Formula, Symmetry, System, Method, Total spin moment m_s of the cell [μB], max. atomic spin moment m_s [μB], Maximum absolute site-resolved orbital moment m_orb [μB]
orthorhombic MgCoCrS₄ (magnesium cobalt chromium sulfide), "Imma, orthorhombic", "neutral cobalt vacancy, periodic cell with 28 atoms", PBEsol+SOC, 9, 2.411, 0.021